Task: estimate the transition-state theory on r²SCAN+rVV10 result for the reaction MoF6 → MoF5* + F* at a full inhibitor layer of aniline (bound by aniline → C6H6N* + ½ H2; 2.7 per nm²) on pristine W(110) (1.48 nm² surface unit cell, gas-phase pressure of 10 Pa) (remark: not checked against measurements; from a constrained structure, not a true saddle; the product can fall back, so it assumes a further step that takes 1 s; with estimated vibrations).
Answer: log10 of the net rate per site in s⁻¹, ignoring competing reactions (250 °C) 0.4, log10 of the net rate per site in s⁻¹, ignoring competing reactions (400 °C) 0.3 and log10 of the net rate per site in s⁻¹, ignoring competing reactions (550 °C) 0.2

Task: estimate the rev-vdW-DF2//r²SCAN+rVV10 result for HfCl4 adsorbed on a full inhibitor layer of p-toluidine (bound by toluidine + OH* → C7H8N* + H2O; 4.2 per nm²) on a-HfO₂ slab with 6.7 surface OH per nm² (1.19 nm² surface unit cell) (remark: not checked against measurements; one patch of a glass that a learned potential made).
Answer: molecular adsorption energy (negative if bound) -0.35 eV

Q: What does optB88-vdW//r²SCAN+rVV10 give for a full inhibitor layer of octylphosphonic acid (bound by OctPO3H2 → PC8H18O3* + ½ H2) on pristine Ru(0001) (inhibitor coverage 5.7 nm⁻² (molecules), 1.57 nm² cell) (remark: r2SCAN+rVV10 missed its lab check on layers' densities and losses)?
A: The mean reaction energy per molecule is -2.63 eV.

Task: estimate the transition-state theory on r²SCAN+rVV10 result for triisobutylaluminium adsorbed on a full inhibitor layer of (dimethylamino)trimethylsilane (bound by SiMe3(NMe2) + H* → SiC3H9* + C2H7N; 2.8 per nm²) on a-SiO₂ slab with 4.1 surface OH per nm² (1.45 nm² surface unit cell, gas-phase pressure of 10 Pa) (remark: not checked against measurements; one patch of a glass that a learned potential made; the slab has a lower form; with estimated vibrations).
Answer: log10 of the equilibrium fractional coverage by the intact molecule, ignoring reactions (250 °C) -9.5

Q: What does transition-state theory on HSE06-D3(BJ)//r²SCAN+rVV10 give for the reaction HfCl4 → HfCl3* + Cl* at a full inhibitor layer of butanethiol (bound by BuSH + OH* → C4H9S* + H2O; 5.5 per nm²) on wurtzite-phase ZnO(0001) hydroxylated to a coverage of 5.6 bridge-bonded OH per nm² (1.44 nm² surface unit cell, gas-phase pressure of 10 Pa) (remark: not checked against measurements; a higher saddle may lie on the way; an unconfirmed saddle; other bonds change too; the polar slab has an unscreened field; with estimated vibrations)?
A: The log10 of the rate constant of the reaction from the adsorbed state in s⁻¹ (250 °C) is -8.8.

Q: What does optB88-vdW//r²SCAN+rVV10 give for the reaction RuO4 → RuO3* + O* at a full inhibitor layer of butyltrihydroxysilane (bound by Si(nBu)(OH)3 → SiC4H11O3* + ½ H2; 5.6 per nm²) on bare TiN(100) (1.78 nm² cell) (remark: not checked against measurements; from a constrained structure, not a true saddle)?
A: The transition-state energy (relative to the separated reactants) is 3.06 eV, the activation barrier (from the adsorbed state) is 3.69 eV and the shift of the transition-state energy by the inhibitor (inhibited less uninhibited surface, each at its best site) is 9.13 eV.

Task: estimate the transition-state theory on rev-vdW-DF2//r²SCAN+rVV10 result for the reaction [C6H6N]* + HfCp(OMe)3 → OMe* + [C6H6N]Hf(C5H5)(OMe)2 (HfCp(OMe)3 = (cyclopentadienyl)trimethoxohafnium) at a full inhibitor layer of aniline (bound by aniline → C6H6N* + ½ H2; 5.4 per nm²) on bare Cu(111) (1.48 nm² cell, gas at 10 Pa) (remark: not checked against measurements; a surface atom is drawn up, over an unknown barrier; no saddle was found; the products lie above the transition state; with estimated vibrations).
Answer: log10 of the reaction probability per collision (250 °C) -17.3

Task: estimate the HSE06-D3(BJ)//r²SCAN+rVV10 result for the reaction [C6H6N]* + GaCl3 → Cl* + [C6H6N]GaCl2 at a full inhibitor layer of aniline (bound by aniline + OH* → C6H6N* + H2O; 4.5 per nm²), less one molecule per cell, on amorphous Al2O3 with 7.2 OH per nm² (1.11 nm² cell) (remark: not checked against measurements; from a constrained structure, not a true saddle; one patch of a glass that a learned potential made; the slab has a lower form).
Answer: transition-state energy (relative to the separated reactants) -0.42 eV and activation barrier (from the adsorbed state) 0.83 eV

Q: What does transition-state theory on r²SCAN+rVV10 give for dicarbonyl(methylcyclopentadienyl)(nitrosyl)molybdenum adsorbed on a full inhibitor layer of aniline (bound by aniline → C6H6N* + ½ H2; 2.6 per nm²), less one molecule per cell, on pristine Mo(110) (1.54 nm² surface unit cell, gas-phase pressure of 10 Pa) (remark: not checked against measurements; the adsorbed molecule has taken so much charge that it has all but reacted; with estimated vibrations)?
A: The log10 of the equilibrium fractional coverage by the intact molecule, ignoring reactions (250 °C) is 0.0.

Q: What does optB88-vdW//r²SCAN+rVV10 give for the reaction O-H* + Hf(NMe2)4 → O-Hf(NMe2)3* + HNMe2 (Hf(NMe2)4 = tetrakis(dimethylamido)hafnium) at a full inhibitor layer of (dimethylamino)trimethylsilane (bound by SiMe3(NMe2) + H* → SiC3H9* + C2H7N; 2.8 per nm²) on wz-CoO(0001) with 5.7 bridging OH nm⁻², as a model of the native oxide on cobalt (1.40 nm² surface unit cell) (remark: not checked against measurements; a product has no bond to the surface, and might desorb; a surface atom is drawn up, over an unknown barrier; this method nearly closes the oxide's gap)?
A: The reaction energy (from the separated reactants to the adsorbed products) is 0.29 eV and the reaction energy (from the separated reactants to the separated products) is 1.10 eV.

Q: What does transition-state theory on ωB97M-V//r²SCAN+rVV10 give for the reaction GeCl4 → GeCl3* + Cl* on dimerized (100) face of Si₀.₅Ge₀.₅ (2×1 reconstruction, every dimer atom singly H-terminated) (1.22 nm² surface unit cell, gas-phase pressure of 10 Pa) (remark: r2SCAN+rVV10 missed its lab check on sticking probabilities; one random arrangement of the alloy; other bonds change too; with estimated vibrations)?
A: The log10 of the net rate per site in s⁻¹, ignoring competing reactions (150 °C) is -17.7, the log10 of the net rate per site in s⁻¹, ignoring competing reactions (250 °C) is -14.3, the log10 of the net rate per site in s⁻¹, ignoring competing reactions (350 °C) is -11.9 and the log10 of the net rate per site in s⁻¹, ignoring competing reactions (450 °C) is -10.1.

Q: What does ωB97M-V//r²SCAN+rVV10 give for the reaction Ru(C5H5)Et(CO)2* + H2 → RuH(C5H5)(CO)2* + C2H6 on amorphous Si3N4 with 4.3 NH2 and 4.3 NH per nm², carrying the product of RuCpEt(CO)2 → RuC9H10O2* (with new covalent bonds) (1.16 nm² surface unit cell) (remark: not checked against measurements; its edge-sharing tetrahedra may be unusually reactive; one patch of a glass that a learned potential made; the reference surface relaxed to a lower form; the slab has a lower form)?
A: The reaction energy (from the separated reactants to the adsorbed products) is 1.43 eV, the reaction energy (from the separated reactants to the separated products) is 2.04 eV, the reaction energy (from the separated reactants to the separated products, with the surface annealed) is -0.89 eV and the desorption energy of the gaseous product is 0.61 eV.